Calculated properties

the V₃CN₂(10-10) surface (P-3m1, #164) (7.6 Å film) was studied in GGA-PBE, where its vacuum work function equals 4.20 eV.

The (010) surface of WMo (Cmmm) (4.5 Å film) was studied in r²SCAN, where its vacuum work function equals 4.52 eV.

the Zr₂CN(110) surface (P4/mmm, #123) (6.9 Å film) was studied in GGA-PBEsol, where its vacuum work function equals 2.99 eV.

A (110)-oriented surface of hafnium titanium niobium nitride HfTiNbN₃ (I4mm, #107) (8.7 Å film) was studied in GGA-PBEsol, where its vacuum work function equals 2.75 eV.

A (10-10) slab of Na-Hg compound NaHg₂ (about 14 Å thick) was studied in GGA-PBEsol, where its vacuum work function equals 3.94 eV.

Within GGA-PBE, a (010)-oriented surface of Au-Cu-Sn compound AuCuSn₈ (C222, #21) (18.3 Å film) is found to have a vacuum work function of 3.99 eV.

A 2D sheet of TlGaSeTe (R3m, #160) (3 layers) was studied in PBE+D3 (remark: doubtful), where its vacuum work function equals 4.56 eV.

A (110)-oriented surface of Li-Ag-Cd compound LiAg₂Cd (Fm-3m, #225) (6.9 Å film) was studied in PBEsol+D3(BJ), where its vacuum work function equals 4.03 eV.

In experiments on Cu (Fm-3m), the work function is 4.7 eV (photoelectric). the hcp copper(0001) surface (10.3 Å film) was studied in r²SCAN, where its vacuum work function equals 4.86 eV.

the dinickel boride(100) surface (I4/mcm, #140) (9.8 Å film) was studied in LDA, where its vacuum work function equals 4.55 eV.

Within HSE06, the (110) surface of TaAs (I41md) (7.3 Å film) is found to have a vacuum work function of 4.22 eV.

the dititanium nitride(001) surface (I4₁/amd, #141) (4.4 Å film) was studied in LDA, where its vacuum work function equals 3.57 eV.

Within GGA-PBEsol, the (110) surface of Mn2ZnAl (P4/mmm) (3.9 Å film) is found to have a vacuum work function of 4.12 eV.

The (110) surface of NiCuZn2 (P4/mmm) (7.7 Å film) was studied in GGA-PBEsol, where its vacuum work function equals 4.58 eV.

Within r²SCAN, the titanium monosulfide(11-20) surface (P-6m2, #187) (11.2 Å film) is found to have a vacuum work function of 3.49 eV.

A (001) slab of Sc-Au compound ScAu₂ (about 13 Å thick) was studied in GGA-PBE, where its vacuum work function equals 4.76 eV.

A 2D sheet of vanadium hafnium sulfide VHfS₄ (P2/m, #10) (1 layer) was studied in PBE+D3(BJ), where its vacuum work function equals 5.84 eV.

A (11-20)-oriented surface of titanium molybdenum carbide TiMoC (P3m1, #156) (6.0 Å film) was studied in GGA-PBEsol, where its vacuum work function equals 3.58 eV.

Within PBE+D3(BJ), the silver indium selenide(100) surface (P4/nmm, #129) (3.9 Å film) is found to have a vacuum work function of 4.30 eV.

Within LDA, F substituting for O in a sheet of SnO (12.5% F) is found to have a vacuum work function of 3.22 eV.

Within LDA, a (010)-oriented surface of cobalt nickel germanide CoNiGe₂ (Pmn2₁, #31) (10.7 Å film) is found to have a vacuum work function of 4.66 eV.

Within GGA-PBEsol, a (10-10) slab of tantalum gallium carbide Ta₂GaC (about 8 Å thick (on the ordered crystal's own axes), with Li for the outermost Ga) is found to have a vacuum work function of 3.49 eV.

Within GGA-PBEsol, the (001) surface of NaTl (Fd-3m) (13.4 Å film) is found to have a vacuum work function of 3.04 eV.

A (110)-oriented surface of Ru-Co-Pt-Al compound Ru₂CoPtAl₄ (P4/mmm, #123) (4.2 Å film) was studied in GGA-PBEsol, where its vacuum work function equals 4.84 eV.

the Ru₂GeSi(100) surface (P2₁, #4) (14.4 Å film) was studied in GGA-PBEsol, where its vacuum work function equals 4.67 eV.

the PtSeTe(11-20) surface (P3m1, #156) (7.8 Å film) was studied in r²SCAN, where its vacuum work function equals 5.06 eV.

Within PW91, the (010) surface of TiPtSi (Pnma) (3.8 Å film) is found to have a vacuum work function of 4.48 eV.

Within GGA-PBEsol, the GaAl₂AsSb₂(010) surface (Imm2, #44) (6.4 Å film) is found to have a vacuum work function of 4.94 eV.

A (010)-oriented surface of Pt-Ni-Cu compound PtNiCu₂ (Cm, #8) (5.3 Å film) was studied in GGA-PBEsol, where its vacuum work function equals 4.80 eV.

Measurements on the (111) surface of Nb (Im-3m) find a work function of 4.36 eV (bcc, single crystal, (111) face). the niobium(111) surface (Im-3m, #229) (4.7 Å film) was studied in LDA, where its vacuum work function equals 3.97 eV.

A (100)-oriented surface of W-Mo compound W₂Mo (C2/m, #12) (14.3 Å film) was studied in GGA-PBE, where its vacuum work function equals 4.04 eV.

the Ti₂CN(11-20) surface (R-3m, #166) (9.1 Å film) was studied in GGA-PBEsol, where its vacuum work function equals 3.72 eV.